Calculated properties

phonons alone in r2SCAN, at 300 K gives NiZnAl4 (space group P4/mcc) (spin-orbit: if heavy) a ρph(300 K) from r2SCAN with any SOC correction of 8.51 μΩ-cm and a conduction-electron mean free path at 300 K calculated with r2SCAN plus any correction for spin-orbit interaction of 12.7 nm. r²SCAN predicts that tetragonal PtPd₂TbB (space group P4mm) has a compression modulus of 167 GPa. r²SCAN predicts that orthorhombic Ga₄In₃ (space group Pbcm) has a hyperbolic window width ΔE of 0.00 eV, a metric chroma (C*) of 0.0, a lightness in CIE L*a*b* colour space of 95, a redness (a*) of 0.00, a CIELAB b* of 0.0 and a lowest plasma energy ħω_p over all polarisations of 5.75 eV. HSE predicts that orthorhombic MoPb₃O₆ (space group Pnma) has a formation enthalpy of -1.5 eV atom⁻¹. r²SCAN predicts that monoclinic ReW₁₂TaS₂₈ (space group Pm) has a calculated Kane energy at the minimum direct band gap of 0.00 eV. r2SCAN+rVV10 gives Be5Te4Se (space group Imm2) (temperature: 300) a κL along the highest-κ direction at 300 K (r2SCAN, BTE) of 50.42 W/(m K), an isotropic average of the lattice thermal conductivity tensor at 300 K without isotopic disorder (phonon Boltzmann equation, r2SCAN meta-GGA) of 58.89 W/(m K), a fractional four-phonon contribution to the inverse lifetime of heat-carrying phonons at 300 K from Boltzmann transport theory at the r2SCAN level of 6.8 %, a phonon mean free path at which the normalized cumulative κL reaches 0.5 (BTE with r2SCAN, T = 300 K) of 136.1 nm, a r2SCAN-BTE κl ∥ a at 300 K of 50.42 W/(m K) and a component of the lattice thermal conductivity tensor along b at 300 K (DFT-r2SCAN, BTE) of 32.81 W/(m K). r²SCAN predicts that the triclinic Zr₁₂O₂₃ (001) surface (space group P1) has a surface formation energy of 1.3 J/m2. r2SCAN with the gap of HSE06, with independent particles gives hexagonal WS₂ (space group P6₃/mmc) a largest principal refractive index in the long-wavelength limit of 3.57 and a Wemple–DiDomenico oscillator energy of 4.4 eV. DD-r2SCANH with spin-orbit coupling predicts that Al₂ZnO₄ spinel has an Eg^dir − Eg (DD-r2SCANH) of 0.00 eV. r2SCAN0 predicts that HoLuF6 (space group Fm-3m) (remark: 4f levels left out) has a calculated Eg^dir of 10.36 eV. r²SCAN gives Ga3AlN4 (space group Pmn21) an average LO phonon energy of 95 meV, a high-frequency dielectric constant ε∞ used in the polaron model of 5.06 and a total (electronic + ionic) dielectric constant used for polaron modeling of 9.4. r²SCAN gives BiIn7Sb2Te6 (space group C2) a volumetric mass density of 5.74 g/cm³, an energy above the convex hull of competing phases of 37 meV per atom and a cohesion energy of 2.72 eV atom⁻¹.